{"compound": "ZnPd2Sr6", "space_group": "P-31m", "method": "r2SCAN", "real permittivity ε′ at 633 nm": -9.2, "ε″(633 nm)": 8.1}
{"compound": "Ni3Rh2Pt4", "space_group": "C2/m", "method": "r2SCAN", "second-order elastic constant C44 [GPa]": 131, "second-order elastic constant C55 [GPa]": 113, "second-order elastic constant C66 [GPa]": 136, "second-order elastic constant C15 [GPa]": 5.4, "second-order elastic constant C25 [GPa]": 4.9, "second-order elastic constant C35 [GPa]": -1.3}
{"compound": "ZnZr2P", "space_group": "Amm2", "method": "r2SCAN", "wavelength at the reflectance minimum [nm]": 490, "reflectance at the dip [%]": 40}
{"compound": "Sn3Ca9N2", "space_group": "P-3m1", "method": "r2SCAN", "G-modulus [GPa]": 28.4, "Young's modulus E [GPa]": 70.1, "Poisson's ratio (μ)": 0.24, "mass density [g cm⁻³]": 3.44, "bulk modulus [GPa]": 44.2, "A^U": 0.93}
{"compound": "IrRuLaP2", "space_group": "P4/nmm", "method": "r2SCAN", "remark": "metallic, and in good metals electrons carry most of the heat", "bulk-to-shear modulus ratio": 1.91, "longitudinal speed of sound [km s⁻¹]": 5.51, "transverse sound velocity [km s⁻¹]": 3.06, "mean sound speed [km s⁻¹]": 3.41, "Debye temperature (Θ_D) [K]": 395, "amorphous limit of the lattice thermal conductivity [W/(m K)]": 0.98}
{"compound": "Sn2CoLa2", "space_group": "C2/m", "method": "r2SCAN", "ΔH_f [eV/atom]": -0.61}
{"compound": "YB2C", "space_group": "P4_2/mbc", "method": "r2SCAN", "g(E_F) [per eV per atom]": 0.12}
{"compound": "Rb2AgRhF6", "space_group": "Fm-3m", "method": "r2SCAN shifted to the HSE06 gap", "photon energy hν at the 10 per micron onset of direct absorption [eV]": 4.66, "direct contribution to the absorption coefficient at 589 nm [per μm]": 0.00, "ideal solar cell efficiency η (thickness L = 0.5 μm, direct absorption) [%]": 0.0}
{"compound": "Ag2InAl", "space_group": "C2/m", "method": "r2SCAN", "interband imaginary permittivity ε″ at 3 eV": 8.5, "interband imaginary permittivity ε″ at 5 eV": 3.0}
{"compound": "InPtRhMn", "space_group": "I-4m2", "method": "r2SCAN", "Mn 3d PDOS at E_F (states/eV/Mn atom)": 0.084, "Rh 4d PDOS at E_F (states/eV/Rh atom)": 0.22, "Pt 5d PDOS at E_F (states/eV/Pt atom)": 0.099, "In 5s PDOS at E_F (states/eV/In atom)": 0.011, "In 5p PDOS at E_F (states/eV/In atom)": 0.17}
{"compound": "AuRhTi6", "space_group": "Pm-3", "method": "r2SCAN", "calculated E_gap [eV]": 0.00}
{"compound": "ScBa2HO3", "space_group": "P4/nmm", "method": "r2SCAN with spin–orbit coupling", "valence-band spin splitting [meV]": 0.00, "spin-splitting parameter α of the valence band [eV Å]": 0.00, "spin-splitting energy ΔE (CB) [meV]": 0.00, "CB spin-splitting coefficient α [eV Å]": 0.00}
{"compound": "Ga4Ag3MgLa2", "space_group": "P-4m2", "method": "r2SCAN", "unscreened free-carrier plasma energy ħω_p [eV]": 4.71, "unscreened plasma energy (minimum over polarisation directions) [eV]": 3.98, "energy of the lowest plasmon mode [eV]": 12.32, "localised surface plasmon Q factor (−ε_1/ε_2) for 633 nm light": 0.40, "solar-weighted absorptance of an optically thick sample [%]": 38, "fraction of daylight transmitted by a 10-nm-thick film [%]": 32}
{"compound": "PuCoRbCl6", "space_group": "C2", "method": "HSE06", "calculated E_gap [eV]": 3.44}
{"compound": "PdCs3H7", "space_group": "P4/mbm", "method": "r2SCAN", "n(Cs 5p) per atom summed over filled states": 6.0, "occupied Cs 5p band center relative to the valence band maximum [eV]": -8.54, "n(Pd 4d) per atom summed over filled states": 9.0, "occupied Pd 4d band center relative to the valence band maximum [eV]": -3.66, "n(H 1s) per atom summed over filled states": 1.3, "occupied H 1s band center relative to the valence band maximum [eV]": -2.53}
{"compound": "Cu3Pt12Co", "space_group": "P4/mmm", "method": "r2SCAN", "g(E_F) [per eV per atom]": 0.80}